Simulation summary

When ordered Hf₀.₅Zr₀.₅Fe₂ in F4̄3m, No. 216 is calculated with PBEsol, the lattice parameter a is 6.920 Å.

When S substituting for O in LaAlB2O6 in R-3 (2.38% S) is calculated with HSE06, the lattice parameter a is 4.805 Å, the unit cell dimension c is 15.97 Å, the d_avg (doped site to nearest atom) is 1.812 Å and the relative change in volume per atom is 1.550 %.

We ran r²SCAN on Cd₃S₂Te in P6₃mc, No. 186 and found that its lattice parameter a is 4.317 Å and its unit cell dimension c is 21.15 Å.

We ran r²SCAN on Zr₆FeAs₂ in P31m, No. 157 and found that its lattice parameter a is 7.522 Å and its unit cell dimension c is 3.555 Å.

When WTiSn2S8 in C2/m is calculated with r²SCAN, the lattice parameter a is 12.50 Å, the b is 7.462 Å and the unit cell dimension c is 6.915 Å.

When vanadium on the Ti site in delta′-dititanium nitride (5% V) is calculated with r²SCAN, the lattice parameter a is 4.121 Å, the unit cell dimension c is 8.814 Å, the average distance from the dopant site to its 3 nearest neighbors is 2.014 Å and the relative change in volume per atom is -0.806 %.

When BaCaSbBr in R-3m is calculated with r²SCAN, the lattice parameter a is 5.245 Å and the unit cell dimension c is 39.02 Å.

We ran r²SCAN on O on the N site (O_N) in V₃PdN in R3̄m, No. 166 (1 in 7) and found that its lattice parameter a is 5.537 Å, its unit cell dimension c is 6.775 Å, its average distance from the dopant site to its 6 nearest neighbors is 1.975 Å and its relative change in volume per atom is 0.028 %.

We ran r2SCAN+D3(BJ) on BiAt in C2/m and found that its lattice parameter a is 15.19 Å, its b is 4.419 Å and its unit cell dimension c is 10.81 Å.

We ran r²SCAN on Fe substituting for Mo (site 2 of 2) in Mo3Ru5 in P-6m2 (16.7% Fe) and found that its lattice parameter a is 2.727 Å, its unit cell dimension c is 17.34 Å, its average distance from the dopant site to its 12 nearest neighbors is 2.619 Å and its relative change in volume per atom is -2.185 %.

We ran r²SCAN on Fe substituting for Ni in Ti4Ni2O in Fd-3m (1 in 8) and found that its lattice parameter a is 11.28 Å, its average distance from the dopant site to its 12 nearest neighbors is 2.678 Å and its relative change in volume per atom is -0.113 %.

When Ag₂HgI₄ (silver mercury iodide) in I4̄2m, No. 121 is calculated with HSE06, the lattice parameter a is 6.604 Å and the unit cell dimension c is 12.82 Å.